Simulation summary

formula	symmetry	theory	result
NiAu3As8	R-3	MACE-MPA-0 (machine-learned potential)	elastic stiffness coefficient c44 38.90 GPa; ν_H 0.325
Ca2Ni3CuSi2	P3m1	PET-OMat-S (machine-learned potential)	elastic stiffness coefficient c44 20.48 GPa; ν_H 0.284; v_L (polycrystal) 5.300 km/s; aggregate shear-wave velocity V_S 2.913 km/s; θ_D from elastic constants 374.8 K
Mg6LaCu2	P4/mmm	DFT (PBEsol)	elastic stiffness coefficient c44 30.76 GPa; ν_H 0.329
SrIr2Si2	P4/nmm	MACE-MPA-0 (machine-learned potential)	elastic stiffness coefficient c44 55.06 GPa; ν_H 0.322; v_L (polycrystal) 4.201 km/s; aggregate shear-wave velocity V_S 2.151 km/s; θ_D from elastic constants 273.4 K
MoPt4	I4/mmm	EAM (force field)	elastic stiffness coefficient c44 69.45 GPa; ν_H 0.398
Sc2InAlN4	P4/mmm	MACE-MPA-0+D3(BJ) (machine-learned potential)	elastic stiffness coefficient c44 133.5 GPa; ν_H 0.238; v_L (polycrystal) 8.471 km/s; aggregate shear-wave velocity V_S 4.965 km/s; θ_D from elastic constants 736.9 K
Cs2Ca2PAs	P4mm	SevenNet-l3i5 (machine-learned potential)	elastic stiffness coefficient c44 5.63 GPa; ν_H 0.277
MgSc4PdCu2	R-3m	PET-OMAD-S (machine-learned potential)	elastic stiffness coefficient c44 24.97 GPa; ν_H 0.330; v_L (polycrystal) 4.966 km/s; aggregate shear-wave velocity V_S 2.502 km/s; θ_D from elastic constants 318.5 K
Sr2Au3Ga6	P-62m	MACE-MPA-0 (machine-learned potential)	elastic stiffness coefficient c44 19.57 GPa; ν_H 0.332; v_L (polycrystal) 3.213 km/s; aggregate shear-wave velocity V_S 1.611 km/s; θ_D from elastic constants 191.7 K
Sc4Ag2ZnGa	R-3m	MACE-MPA-0 (machine-learned potential)	elastic stiffness coefficient c44 28.39 GPa; ν_H 0.291; v_L (polycrystal) 4.483 km/s; aggregate shear-wave velocity V_S 2.434 km/s; θ_D from elastic constants 299.5 K
Ti3TaIn2	P-3m1	MACE-MPA-0 (machine-learned potential)	elastic stiffness coefficient c44 55.19 GPa; ν_H 0.318; v_L (polycrystal) 4.867 km/s; aggregate shear-wave velocity V_S 2.513 km/s; θ_D from elastic constants 318.3 K
SrTaIr2Al	I-4m2	PET-OMat-S (machine-learned potential)	elastic stiffness coefficient c44 45.42 GPa; ν_H 0.349; v_L (polycrystal) 4.075 km/s; aggregate shear-wave velocity V_S 1.965 km/s; θ_D from elastic constants 240.9 K
BaPdGe2	R-3m	MACE-MPA-0 (machine-learned potential)	elastic stiffness coefficient c44 32.64 GPa; ν_H 0.352; v_L (polycrystal) 3.654 km/s; aggregate shear-wave velocity V_S 1.746 km/s; θ_D from elastic constants 201.4 K
Zr2Ni2GaSb	I-42d	SevenNet-l3i5 (machine-learned potential)	elastic stiffness coefficient c44 26.53 GPa; ν_H 0.370; v_L (polycrystal) 4.854 km/s; aggregate shear-wave velocity V_S 2.206 km/s; θ_D from elastic constants 278.7 K
Mn3Fe4	I4mm	MEAM (force field)	elastic stiffness coefficient c44 65.13 GPa; ν_H 0.376; v_L (polycrystal) 5.262 km/s; aggregate shear-wave velocity V_S 2.343 km/s; θ_D from elastic constants 343.2 K
Ba4HfSnRu2O12	R-3m	MACE-MPA-0 (machine-learned potential)	elastic stiffness coefficient c44 2.99 GPa; highest Γ-point phonon frequency of the simulation cell 760.7 cm-1; mixing enthalpy with respect to R-3m Ba4HfRu3O12 and R-3m Ba4HfSn3O12 35.28 meV atom⁻¹; ν_H 0.402
Sc3Pd2Zn	P4/mmm	PET-MAD-S 1.6 (machine-learned potential)	elastic stiffness coefficient c44 43.24 GPa; ν_H 0.308; v_L (polycrystal) 4.721 km/s; aggregate shear-wave velocity V_S 2.485 km/s; θ_D from elastic constants 315.2 K
MgAs2O6	P-31m	SevenNet-l3i5 (machine-learned potential)	elastic stiffness coefficient c44 48.56 GPa; ν_H 0.273; v_L (polycrystal) 6.905 km/s; aggregate shear-wave velocity V_S 3.858 km/s; θ_D from elastic constants 584.5 K
CrMn2Ni5	I4/mmm	MEAM (force field)	elastic stiffness coefficient c44 87.11 GPa; highest Γ-point phonon frequency of the simulation cell 300.7 cm-1; ν_H 0.335; v_L (polycrystal) 5.634 km/s; aggregate shear-wave velocity V_S 2.809 km/s; θ_D from elastic constants 416.8 K
InGeTe	R-3m	MACE-MPA-0+D3(BJ) (machine-learned potential)	elastic stiffness coefficient c44 9.98 GPa; ν_H 0.279
CaMg5La2	I4/mmm	PET-OMAD-S (machine-learned potential)	elastic stiffness coefficient c44 31.04 GPa; ν_H 0.292; v_L (polycrystal) 3.996 km/s; aggregate shear-wave velocity V_S 2.167 km/s; θ_D from elastic constants 238.3 K
LaAgAl4Ge2	R-3m	PET-OMat-S (machine-learned potential)	elastic stiffness coefficient c44 24.30 GPa; ν_H 0.329; v_L (polycrystal) 4.716 km/s; aggregate shear-wave velocity V_S 2.382 km/s; θ_D from elastic constants 287.0 K
Fe3Pt2Ni7	P-4m2	EAM (force field)	elastic stiffness coefficient c44 104.4 GPa; ν_H 0.347
TiRh2Al	I4/mmm	PET-MAD-S 1.6 (machine-learned potential)	elastic stiffness coefficient c44 87.89 GPa; ν_H 0.342; v_L (polycrystal) 5.774 km/s; aggregate shear-wave velocity V_S 2.832 km/s; θ_D from elastic constants 392.1 K